Simulation summary

According to DFT-HSE06, Sr on Sc's site in ScAl7N8 (space group Cm) (an ordered alloy) (remark: this charge state isn't settled) has a shortest Sr–N separation, defect charge +2 of 2.29 angstrom, a displacement of Sr from the lattice site in charge state +2 of 0.08 angstrom, a shortest Sr–N separation, defect charge +1 of 2.25 angstrom, a displacement of Sr from the lattice site in charge state +1 of 0.17 angstrom, a shortest Sr–N separation, defect charge 0 of 2.27 angstrom and a displacement of Sr from the lattice site in charge state 0 of 0.17 angstrom. According to RPBE on r²SCAN geometries, the recoil ejection of Ir from the surface of bare Ir(100) surface (0 K, 1.18 nm² cell, outermost Ir kicked outward along the normal, 8 Ir-Ir bonds to the surface) (remark: the same calculation in r2SCAN missed its lab check on differences between elements' cohesive energies) has an energy to remove a neutral Ir atom to infinity without relaxation of 7.18 eV.